{"compound": "ordered W0.25Mo0.75O3", "space_group": "Cm, #8", "system": "sheet, 2-layer stack", "method": "PBE", "remark": "doubtful", "electron affinity [eV]": 7.49}
{"compound": "AlIn3Ga4As8", "space_group": "R3m", "method": "MACE-MPA-0 (machine-learned potential)", "volume [Å³ per atom]": 26.0}
{"compound": "Na3Sc3Ag6As4P2", "space_group": "P321", "method": "PET-MAD-S 1.6 (machine-learned potential)", "transverse speed of sound in a polycrystal [km/s]": 2.323, "elastic Debye temperature [K]": 287.4}
{"compound": "Mo3Se2S4", "system": "neutral S-on-Se antisite in a sheet, 36-site supercell", "method": "PBE", "height between the outermost atoms [Å]": 3.457, "mean outward shift of the defect site's first shell of neighbours [Å]": -0.005, "largest shift of a host atom [Å]": 0.048}
{"compound": "ordered In0.5Al0.5N", "space_group": "Cm, #8", "system": "neutral H at an interstitial site, biaxial ε∥ = +1%, (10-10) plane in the ordered lattice's basis, cell size 32 atoms", "method": "PBEsol", "calculated widest gap near the Fermi level [eV]": 0.832, "calculated gap between filled and empty levels [eV]": 0.000, "experiment": "In0.5Al0.5N (alloy, wurtzite, P63mc): optical gap = 2.56 eV (film, sputtered on sapphire, degenerate n-type 10^20-10^21 cm-3, Burstein-Moss shifted)"}
{"compound": "W2Se3Te", "space_group": "C2/m", "system": "sheet, 1 layer", "method": "PBE", "remark": "doubtful", "electron affinity [eV]": 3.28}
{"compound": "fluorite CdF2", "space_group": "Fm-3m, #225", "method": "LDA (VWN)", "mean electron effective mass [electron masses]": 0.36, "experiment": "electron mass = 0.4 m_e"}
{"compound": "HfCoNiSi2(010)", "space_group": "C2/m, #12", "system": "5.5 Å thick film", "method": "PBEsol", "surface energy [J/m²]": 2.65}